{"compound": "MgBeTe2", "space_group": "I-42d", "method": "HSE06 hybrid DFT", "HSE06 integrated intensity of the strongest infrared band [km/mol per formula unit]": 422, "ΣI_IR/V (all modes, HSE06) [km/mol per Å³]": 12.93, "HSE06 intensity of the strongest IR band as a share of the total IR intensity [%]": 30, "HSE06 maximum zone-center phonon frequency without the non-analytical term correction [cm^-1]": 461}
{"compound": "P4 S10", "space_group": "R3, no. 146", "method": "HSE06+D3", "HSE06 integrated intensity of the strongest infrared band [km/mol per formula unit]": 460, "ΣI_IR/V (all modes, HSE06) [km/mol per Å³]": 7.28, "HSE06 intensity of the strongest IR band as a share of the total IR intensity [%]": 32, "HSE06 maximum zone-center phonon frequency without the non-analytical term correction [cm^-1]": 735}
{"compound": "Cs2 F5 La1", "space_group": "Pnma, no. 62", "method": "HSE06 hybrid DFT", "HSE06 integrated intensity of the strongest infrared band [km/mol per formula unit]": 314, "ΣI_IR/V (all modes, HSE06) [km/mol per Å³]": 9.68, "HSE06 intensity of the strongest IR band as a share of the total IR intensity [%]": 18, "HSE06 maximum zone-center phonon frequency without the non-analytical term correction [cm^-1]": 406}